Calculated properties

| Formula | Space group | Functional | Largest long-lived d-shell local moment in the paramagnetic state [μB] | Maximum instantaneous local moment of a d shell [μB] | Effective mass enhancement |
|---|---|---|---|---|---|
| C2Mn5 | C2/c, no. 15 | PBEsol+DMFT | 0.701 | 2.134 | 1.622 |